Pr2Ni7P4 [Pmn21] by r²SCAN => ΔHf -0.9 eV per atom
SnCs3Te3 [C2/c, no. 15], (201) face by r2SCAN+rVV10 => surface energy per unit area 0.3 J/m2
aluminum orthotantalate [C2/m, no. 12] by HSE06 => HSE06 conduction-band complexity factor 2.6, minimum eigenvalue of the electron effective mass tensor at the HSE06 level 0.61 m₀, HSE06 electron effective mass along the heaviest direction 22.27 m₀, HSE06 minimum direct CB1–CB2 splitting near the CBM 0.39 eV, assured Fermi surface complexity factor for electrons from HSE06 2.2, assured DOS mass md* for electrons from HSE06 2.04 m₀
angelellite (Fe4O11As2), neutral missing oxygen atom (VO), O-rich by r2SCAN+U => E_f 2.4 eV
Pb31GeSe32 [R3m, no. 160] by HSE06 => computed band gap 0.7 eV
Cd2Mg2KAs3 [R-3m, no. 166], (10-17) face by r²SCAN => surface energy per unit area 0.5 J/m2
wollastonite (monocalcium silicate) [P-1, no. 2] by r²SCAN => density ρ 2.91 g/cm³, decomposition energy (negative if stable) -28 meV/atom, cohesive energy Ec 6.33 eV per atom [experiment: density = 2.905 g/cm³ (wollastonite, triclinic)]
cubic cadmium peroxide [Pa-3, no. 205], (100) face by r²SCAN => surface energy per unit area 0.7 J/m2